Computed values

Calculations on the reaction Mo(NH2)(Cp)* → Mo(Cp)* + NH2* on Mo/N-terminated β-Mo2N(001) with rev-vdW-DF2 (remark: this method puts whole depositions too far uphill) yield a reaction energy (each species adsorbed separately) of 0.51 eV.

With DD-r2SCAN, we obtain for C$_{i}$ in baddeleyite-type HfO$_{2}$ (total magnetic moment 1 μB for q = -3 and 0 μB for q = -4, metastable configuration at q = -3) (remark: one charge is never the lowest (negative U); the same atoms are lower as another defect; an unsure charge correction; such barriers missed their lab check, and real ones can be far lower) a classical capture barrier from the configuration-coordinate curves (electron capture at charge -3) of 0.12 eV and a Marcus capture barrier (electron capture at charge -3) of 0.14 eV.

Calculations on the aqueous reaction HF + Zr(OH)3(NHZrF3) → ZrF4 + Zr(OH)3(NH2) (undissociated molecules at 1 mol/L in pure water, no explicit solvent) with ωB97M-V/SMD//B3LYP-D4 (remark: checked against only a few measurements; the continuum hydrates HF too weakly) yield a Gibbs energy of reaction at 25 °C of -104.8 kJ/mol and an electronic energy of reaction of -111.4 kJ/mol.

With DD-RSH-CAM, we obtain for P$_{La}$ in hexagonal La$_{2}$O$_{3}$ (remark: r2SCAN misplaces the host's 4f levels; the host's gap may be too wide) a transition level above valence band (+2/0) of 4.64 eV and a transition level below conduction band (+2/0) of 1.64 eV.

With r2SCAN+rVV10, we obtain for the reaction SiH3CH3(g) → SiH2CH3* + H* (dissociative adsorption) at two neighbouring rebonded atoms at a step's foot (bare Si and bare Si) on clean Si(001)-2×1 with rebonded SB steps (4.73 nm² cell) (remark: this method missed its lab check on barriers; the steps were kept buckled, though a level form with spins is lower in some methods) a transition-state energy (relative to the separated reactants) of -0.40 eV.

Calculations on the reaction cod* → cyclo[CCH2CH2CHCHCH2CH2CH]* + H* on Si-terminated IrSi(011) (axes b < a < c) (cod: 1,5-cyclooctadiene) with harmonic transition-state theory on RPBE//rev-vdW-DF2 yield a log10 of the forward rate constant in s⁻¹ (200 °C) of 3.1, a log10 of the forward rate constant in s⁻¹ (300 °C) of 4.9, a log10 of the forward rate constant in s⁻¹ (400 °C) of 6.2, a log10 of the backward rate constant in s⁻¹ (300 °C, per site at unit coverages) of 7.9 and a log10 of the reaction probability per collision from the gas (300 °C) of -15.0.

With RPBE, we obtain for a 3-atom platinum nucleus on the clean TiN(100) surface (lowest-energy isomer identified, without surface reaction) (remark: the same calculation in r2SCAN+rVV10 missed its lab check) a binding energy per atom against isolated adatoms (positive if bound) of 0.51 eV, an energy to detach one atom as an isolated adatom of 1.08 eV, an energy per atom relative to the bulk metal of 0.89 eV and a binding energy per atom against free atoms (positive if bound) of 3.94 eV.

Calculations on a B$_{C}$-F$_{i}$ pair in 4H-SiC (P6$_{3}$mc) (4H polytype, charge +1, spin 1/2, on the quasi-cubic site of C, about Cs symmetry, nucleus: Si with 3 C at 1.84 to 1.87 Å and 1 B at 2.08 Å, 2.08 Å from the atom with the most spin) with HSE06 hybrid DFT (remark: the isotropic part lacks core polarization) yield a principal ²⁹Si hyperfine value (smallest in size) of -1.67 MHz, a principal ²⁹Si hyperfine value (middle in size) of -3.03 MHz and a principal ²⁹Si hyperfine value (largest in size) of -91.9 MHz.

Calculations on N on O's site next to a vacancy of Zn in wurtzite ZnO (P63mc) (charge -2, spin 1/2, about Cs symmetry, nucleus: Zn with 1 N at 1.90 Å and 3 O at 1.98 to 2.03 Å, 1.9 Å from the atom with the most spin, mean of 2 alike) with HSE06 hybrid DFT (remark: the isotropic part lacks core polarization) yield a principal ⁶⁷Zn hyperfine value (smallest in size) of -26.6 MHz, a principal ⁶⁷Zn hyperfine value (middle in size) of -29.2 MHz and a principal ⁶⁷Zn hyperfine value (largest in size) of -34.8 MHz.

With transition-state theory on r2SCAN+rVV10, we obtain for the reaction [C4H9S]* + MoCl5 → Cl* + [C4H9S]MoCl4* at a full inhibitor layer of butanethiol (bound by BuSH → C4H9S* + ½ H2; 5.9 per nm²), less one molecule per cell, on Mo(110) (clean surface) (1.54 nm² supercell, gas pressure 10 Pa) (remark: not checked against measurements; from a constrained structure, not a true saddle; the adsorbed precursor is ionized, so this holds only at about one per cell; the top may be a constrained point on the way into the layer; with estimated vibrations) a Arrhenius activation energy of the reaction from the adsorbed state (400 °C) of 0.58 eV, a log10 of the prefactor of the reaction from the adsorbed state in s⁻¹ (400 °C) of 12.2 and a log10 of the rate constant of the reaction from the adsorbed state in s⁻¹ (400 °C) of 7.8.

Calculations on gaseous As(OEt)2 (name: diethoxoarsenic) with ωB97M-V//ωB97X-D3(BJ) yield a As 4p share of the orbital emptied by vertical ionization of 80 %, a O 2p share of the orbital emptied by vertical ionization of 15 % and a root-mean-square radius of the orbital emptied by vertical ionization of 1.6 Å.

With DFT (PBEsol), we obtain for Ru$_{2}$Si (Pnma) (remark: not checked against measurements) a Schottky defect formation energy per formula unit (defects far apart) of 6.23 eV, an antisite pair formation energy (defects far apart) of 2.07 eV, a Ru Frenkel pair formation energy (defects far apart) of 6.10 eV and a Si Frenkel pair formation energy (defects far apart) of 6.06 eV.

With RPBE//rev-vdW-DF2, we obtain for the reaction vtms* → Si(CH3)3* + CH2CH* on Cu(111) (vtms: vinyltrimethylsilane, SiC5H12) (remark: the reactant is unbound in this method, so this means little) an activation barrier from the adsorbed reactant of 1.17 eV.

With r2SCAN meta-GGA, we obtain for an O atom (bonded to 3 In and 1 Ga; 2.97 Å from the defect) at an O vacancy (charge 0; the missing O was bonded to 2 In, 1 Ga and 1 Zn; nearest metals Ga at 1.6 Å, In at 1.9 Å, Zn at 2.0 Å, In at 2.3 Å and In at 3.6 Å) in InGaZnO$_{4}$ (amorphous, quench rate = 270 K/ps) (remark: not checked against measurements; a learned potential made the glass; with the core hole its sign may differ) an initial-state O 1s binding-energy shift (relative to its element's mean in the defect-free film) of -0.06 eV and an initial-state O 1s binding-energy shift (relative to the same atom without the defect) of -0.02 eV.

Calculations on gaseous cyclo[C(O)CH2CHCHCHCHCHCH] with PBE0-D3(BJ) yield a dipole moment of 3.88 D, a HOMO energy of -6.75 eV, a calculated HOMO-LUMO gap of 4.67 eV, a zero-point energy of 364.4 kJ/mol and a standard entropy at 298 K of 359 J/(mol K).

Calculations on an O atom (bonded to 2 In and 1 Ga; 1.65 Å from the defect) at interstitial H (charge -1; as a hydroxyl; nearest metals In at 2.6 Å, Ga at 2.7 Å, In at 2.8 Å, In at 2.9 Å and In at 2.9 Å) in amorphous In-Ga-Zn oxide (In:Ga:Zn = 2:2:1) with r2SCAN meta-GGA (remark: not checked against measurements; a learned potential made the glass; the structure isn't a minimum in HSE06; metals trap two of the electrons, and in HSE06 such forms are almost never as stable as charge +1; includes a lasting rearrangement of the glass; without the cell's charged background, about 0.2 eV higher per unit of positive charge; with the core hole its sign may differ) yield an initial-state O 1s binding-energy shift (relative to its element's mean in the defect-free film) of 0.04 eV and an initial-state O 1s binding-energy shift (relative to the same atom without the defect) of -0.02 eV.